First-principles data

r2SCAN+rVV10 run on Na2K3RbAs2 (P3m1) finished: bulk modulus K = 18 GPa
DFT-r2SCAN run on Ga3Pd4NiSr2 (P-4m2) finished: optical reflectivity R at 450 nm = 52 %, optical reflectivity R at 550 nm = 60 %, optical reflectivity R at 633 nm = 66 %, optical reflectivity R at 650 nm = 67 %
DFT-r2SCAN run on Sr2N2F (C2/c) finished: Sr 4d partial density of states at the Fermi level per eV per Sr atom = 0.066, N 2p partial density of states at the Fermi level per eV per N atom = 0.19, F 2p partial density of states at the Fermi level per eV per F atom = 0.003
r2SCAN+U run on TiMn3La4O12 (P-1) finished: C24 = 15.5 GPa, C25 = -0.7 GPa, C26 = 1.0 GPa, C34 = 1.2 GPa, C35 = 3.0 GPa, C36 = -11.7 GPa
r2SCAN+rVV10 run on K3La2CeSe6 (C2/m) finished: mean Bader basin volume V_Bader of K = 21.8 Å³, mean Bader basin volume V_Bader of La = 22.3 Å³, mean Bader basin volume V_Bader of Ce = 21.6 Å³, mean Bader basin volume V_Bader of Se = 41.2 Å³
DFT-r2SCAN run on V2SnC MAX phase (P63/mmc) finished: G-modulus = 81.6 GPa, E-modulus = 204 GPa, ν = 0.25, volumetric mass density = 7.14 g/cm^3, bulk modulus B = 138 GPa, A_U = 0.02
DFT-r2SCAN run on Mo2Ca2SrBa3O12 (P-4m2) finished: formation energy relative to the convex hull = 18 meV per atom, cohesive energy = 5.80 eV per atom, volumetric mass density = 5.49 g/cm^3
r2SCAN+rVV10 run on LaSr3P3 (P2_13) finished: n(La 5d) per atom summed over filled states = 2.1, n(La 4f) per atom summed over filled states = 0.2, centroid of the occupied La 4f PDOS (E_VBM = 0) = -0.96 eV, n(P 3p) per atom summed over filled states = 4.6, centroid of the occupied P 3p PDOS (E_VBM = 0) = -1.27 eV
DFT-r2SCAN run on CdYbGe (P-62m) finished: imaginary part of the interband dielectric function at 0.5 eV = 34, imaginary part of the interband dielectric function at 0.75 eV = 39, imaginary part of the interband dielectric function at 1 eV = 18, imaginary part of the interband dielectric function at 1.25 eV = 16, imaginary part of the interband dielectric function at 1.5 eV = 15, imaginary part of the interband dielectric function at 2 eV = 31
DFT-r2SCAN run on ReEuBa2O6 (Fm-3m) finished: n(Ba 5p) per atom summed over filled states = 5.9, E_F-referenced center of mass of the occupied Ba 5p partial DOS = -13.70 eV, n(Eu 5d) per atom summed over filled states = 1.2, E_F-referenced center of mass of the occupied Eu 5d partial DOS = -4.79 eV, n(Eu 4f) per atom summed over filled states = 6.6, E_F-referenced center of mass of the occupied Eu 4f partial DOS = -0.46 eV
DFT-r2SCAN run on Mg2K3SbO6 (C2/m) finished: ΔE(VB1–VB2) = 0.00 eV
DFT-r2SCAN run on Ag3Pd13 (Amm2) finished: Pd 4d partial density of states at the Fermi level per eV per Pd atom = 1.35, Ag 4d partial density of states at the Fermi level per eV per Ag atom = 0.15